1. Ni(111) on top of InTaO4(−111): r²SCAN+rVV10 interfacial distance 1.55 Å
2. interface between RhPb and diamond(110): r²SCAN with HSE06 band edges (remark: this method failed its lab check) electron injection barrier 4.27 eV, hole injection barrier 1.02 eV
3. NiGe(101)/Ge(111) interface with Sn substituted for Ge, 0.9×10¹⁴ cm⁻²: r2SCAN meta-GGA (remark: an idealized interface; this method failed its lab check) segregation energy relative to bulk germanium -0.50 eV, interface segregation energy with respect to a bulk-like site in NiGe -0.55 eV, ΔΦ_Bn (doped − undoped) -0.01 eV
4. hexagonal MoS2(0001) on top of rhombohedral AgInO2(11-20): r²SCAN+rVV10 with HSE06 band edges valence band step from AgInO2 to MoS2 -0.04 eV, conduction band step from AgInO2 to MoS2 -0.21 eV
5. AlP0.125As0.875/Al0.9375In0.0625As heterojunction, coherently strained to (110)-oriented Al0.875Ga0.125As: HSE06 + spin-orbit coupling conduction band step from AlP0.125As0.875 to Al0.9375In0.0625As 0.067 eV, valence band step from Al0.9375In0.0625As to AlP0.125As0.875 -0.121 eV, computed band gap E_g of AlP0.125As0.875 1.978 eV, computed band gap E_g of Al0.9375In0.0625As 1.924 eV
6. YIr on Ga2AsSb(110): r2SCAN meta-GGA interface energy E_int -0.21 J m-2
7. hexagonal Mg(0001) on tetragonal CdSiAs2(110): r²SCAN+rVV10 with HSE06 band edges (remark: this method failed a lab check: a barrier's change between two metals on one substrate) electron injection barrier 0.53 eV, hole injection barrier 0.92 eV
8. Ge in place of In at the interface of TiN(001) on InP(001), 1.43×10¹⁴ per cm²: HSE06 hybrid DFT (remark: a nearly equal site gives another shift; the Fermi level reaches a band edge; an idealized interface; the same calculation in r2SCAN failed its lab check on Si and Ge) Schottky barrier height for electrons 0.09 eV, Schottky barrier height for holes 1.26 eV